First-principles data

Within ωB97M-V/SMD//B3LYP-D4 with no outer waters, the aqueous [VO(H3SiO4)2(H2O)3]⁺ ion (distorted octahedral, singlet, ligand bound by 2 O, protonated at O ×6; ligand, in any protonation state: silicate) is found to have a HOMO energy level (E_HOMO) of -11.484 eV, an energy of the lowest unoccupied molecular orbital (which may be diffuse) of -1.506 eV, a solvation free energy (continuum model) of -387.2 kJ/mol and a dipole moment about the center of mass of 18.19 D.
Within ωB97M-V/SMD//B3LYP-D4 with no outer waters, [GeCl(OH)2]⁻(aq) (trigonal-pyramidal shape, multiplicity 1) is found to have a HOMO energy level (E_HOMO) of -8.310 eV, an energy of the lowest unoccupied molecular orbital (which may be diffuse) of 1.122 eV, a solvation free energy (continuum model) of -246.7 kJ/mol and a dipole moment about the center of mass of 3.71 D.
Within ωB97M-V/SMD//B3LYP-D4 with no outer waters, [WO2F3(OH)]3− in water (distorted Oh, 2S+1 = 2) is found to have a HOMO energy level (E_HOMO) of -5.572 eV, an energy of the lowest unoccupied molecular orbital (which may be diffuse) of 1.186 eV and a dipole moment about the center of mass of 3.18 D.
Within ωB97M-V/SMD//B3LYP-D4 with no outer waters, the aqueous [Zn(C5H10NO2S)(H2O)3]⁺ ion (octahedral, singlet, ligand bound by 1 amine N, 1 carboxyl O and 1 thioether S; ligand, in any protonation state: L-methioninate) is found to have a HOMO energy level (E_HOMO) of -9.180 eV, an energy of the lowest unoccupied molecular orbital (which may be diffuse) of 0.390 eV, a solvation free energy (continuum model) of -401.4 kJ/mol and a dipole moment about the center of mass of 19.24 D.
[Ag(C2H4NO2)2]⁻(aq) (distorted T-shaped, singlet, ligand bound by 2 amine N and 1 carboxyl O; ligand, in any protonation state: glycinate) was studied in ωB97M-V/SMD//B3LYP-D4 with no outer waters, where its HOMO energy level (E_HOMO) equals -8.938 eV, its energy of the lowest unoccupied molecular orbital (which may be diffuse) equals 0.898 eV, its solvation free energy (continuum model) equals -411.0 kJ/mol and its dipole moment about the center of mass equals 24.76 D.
Within ωB97M-V/SMD//B3LYP-D4 with no outer waters, aqueous [La(SO4)(H2O)8]⁺ (capped square antiprismatic, singlet, ligand bound by 1 sulfuryl O; ligand, in any protonation state: sulfate) is found to have a HOMO energy level (E_HOMO) of -9.874 eV, an energy of the lowest unoccupied molecular orbital (which may be diffuse) of 0.319 eV, a solvation free energy (continuum model) of -649.0 kJ/mol and a dipole moment about the center of mass of 30.30 D.